DFT results

With r²SCAN+rVV10, we obtain for a freestanding (111)-oriented monoclinic ZrO2 (P21/c) thin film with a thickness of 4 cation layers (bare) (remark: not checked against measurements) a surface formation energy (mean of both faces) of 1.6 J/m^2, a relative energy with the bulk monoclinic (P21/c) phase set to zero of 603.1 meV per cation and an unsigned vacuum potential jump ΔV_vac between opposite faces of 0.00 eV.

Calculations on O adsorbed on clean Cu(110), coverage 8.4 nm⁻² (0.72 nm² cell) with r²SCAN+rVV10 (remark: a rebuilt layer, which a real surface needn't reach; from a provisional projection) yield an initial mean ICOHP of intact Cu–Cu backbonds, surface Cu later bonded to 1 added O of -0.84 eV and a bond-averaged ICOHP for intact back bonds from surface Cu with 1 added O to neighboring Cu, after modification of -0.75 eV.

Calculations on an isolated neutral Ar–Mo atom pair (lowest electronic state found, classical scattering by the repulsive part of the potential, by centre-of-mass energy) with scalar-relativistic Hartree-Fock (remark: not checked against measurements) yield a momentum transfer cross-section σ_mt at a collision energy of 100 eV of 4.24 Å², a momentum transfer cross-section σ_mt at a collision energy of 300 eV of 2.49 Å², a momentum transfer cross-section σ_mt at a collision energy of 1000 eV of 1.26 Å² and a momentum transfer cross-section σ_mt at a collision energy of 3000 eV of 0.607 Å².

With harmonic transition-state theory on r²SCAN+rVV10//rev-vdW-DF2, we obtain for the conversion of adsorbed CH3C(O)CHCHCHCHCH and adsorbed oxygen into adsorbed CH2C(O)CHCHCHCHCH and adsorbed OH on Mo(110) (remark: the same calculation in rev-vdW-DF2 missed its lab check on barriers; the barrier may be too low, as DFT didn't follow the whole path) a 200 °C forward rate constant per site at unit coverages, log10(k/s⁻¹) of -1.4, a 300 °C forward rate constant per site at unit coverages, log10(k/s⁻¹) of 1.0, a 400 °C forward rate constant per site at unit coverages, log10(k/s⁻¹) of 2.7 and a 300 °C reverse rate constant per site at unit coverages, log10(k/s⁻¹) of 5.5.

Calculations on Ti(CH3)Cl(a) → TiCl(a) + CH3(a) at the Al-terminated Al3Ti(110) surface with harmonic transition-state theory on optB88-vdW//rev-vdW-DF2 (remark: the same calculation in rev-vdW-DF2 missed its lab check on barriers) yield a log₁₀ of the forward rate constant k_f (s⁻¹) at 200 °C of 4.6, a log₁₀ of the forward rate constant k_f (s⁻¹) at 300 °C of 6.2, a log₁₀ of the forward rate constant k_f (s⁻¹) at 400 °C of 7.3 and a 300 °C reverse rate constant per site at unit coverages, log10(k/s⁻¹) of 9.3.

With RPBE//PBE0-D3(BJ), we obtain for the gas-phase reaction Al(CH3CH(CH2)CH3)2(Me-amd) → Al(CH3CH(CH2)CH3)(Me-amd)(CH2) + CH3CHCH3 (Me-amd: N,N'-dimethylacetamidinate) (remark: not checked against measurements) an enthalpy change for the reaction at 298 K of 271.3 kJ/mol.

Calculations on the gas-phase reaction Ta(vinyl)F4 → TaHF4 + C2H2 with r²SCAN-D4//PBE0-D3(BJ) (remark: not checked against measurements; the saddle lies below the separated products) yield a ΔH‡ (298 K), one step of 203.8 kJ/mol.

With r²SCAN+rVV10, we obtain for polar orthorhombic (Pca21) ZrO2 with Cd on 6.25% of the cation sites and compensating vacancies on 3.12% of the O sites (stress-free, one quasi-random Zr30Cd2O62 cell, single domain, axis 1 the long one and 3 along the polarization as counted from fluorite) (remark: not checked against measurements) a piezoelectric stress constant e33 of -1.26 C m⁻², a piezoelectric stress constant e31 of -1.10 C m⁻², a piezoelectric stress constant e32 of -1.72 C m⁻², a piezoelectric stress constant e15 of -0.12 C m⁻² and a piezoelectric stress constant e24 of 0.61 C m⁻².

Calculations on polar orthorhombic (Pca2_1) HfO2, Y on 6.25% of cation sites, compensating O vacancies on 1.56% of O sites, uncompensated O vacancies on 3.12% of O sites (stress-free, one quasi-random Hf30Y2O61 cell, uniform polarization reversal with oxygen crossing the cation planes, through Pbcm) with r²SCAN+rVV10 (remark: an electronic state is unsure) yield a volume per cation site at the transition state of 32.36 Å^3 and a theoretical energy band gap (at the transition state) of 0.8 eV.

With r²SCAN on r²SCAN+rVV10 geometries, we obtain for a surface Ru atom (bonded to H, 6 Al and 4 Ru; level with the adsorbate-free surface's top heavy atom; one of 2 alike) beside intact adsorbed ZrCp(NMe2)3 on clean RuAl(110) (coverage 1.00 per nm²) a ground-state q_Bader(Ru) of -1.76 e and a Bader charge of Ru with the core hole (hole charge included) of -1.59 e.

With r2SCAN meta-GGA, we obtain for slip by 1/2[1-10] on the (110) plane in titanium nitride TiN (Fm-3m, no. 225) (under 2% tensile biaxial strain in the plane) a length of the slip vector, b of 3.053 angstrom.

Calculations on a Zn atom (bonded to 5 O at 1.88 to 2.32 Å) in a-In–Ga–Zn–O with cation ratio In:Ga:Zn = 1:2:1 (defect-free, quenched sample 2) with LAK on r²SCAN geometries (remark: such values missed their lab check; a learned potential made the glass) yield a C_Q(⁶⁷Zn) of -23.8 MHz.